Hf$_3$As$_4$ (hafnium arsenide) (I$\bar{4}$3d) | HSE06 | mean atomic volume: 19 A^3/atom
intermetallic MgIrIn (P4$_2$/mmc) | r²SCAN | net spin moment: 0.0 μB/atom